With GGA-PBEsol, we obtain for a supported Ni_5 cluster on bare RuO2(110) (minimum-energy surface-parallel geometry) (remark: the slab's magnetism may be an artefact) a shortest Ni-Ni distance within the cluster of 2.25 Å, a shortest distance to a surface O atom of 1.83 Å, a net Bader charge on the cluster of 1.93 e, a net Hirshfeld spin moment on the cluster of 3.8 μB and an adhesion energy against the free cluster frozen in this shape (positive if bound) of 10.03 eV.
Calculations on Ni_4 cluster on clean Si-Co-Si-trilayer-terminated CoSi2(111) (minimum-energy surface-parallel geometry) with r2SCAN+rVV10 (remark: the flat form isn't level) yield a shortest Ni-Ni distance within the cluster of 2.40 Å, a shortest distance to a surface Si atom of 2.24 Å, a net Bader charge on the cluster of -1.02 e, a net Hirshfeld spin moment on the cluster of 1.2 μB and an adhesion energy against the free cluster frozen in this shape (positive if bound) of 15.84 eV.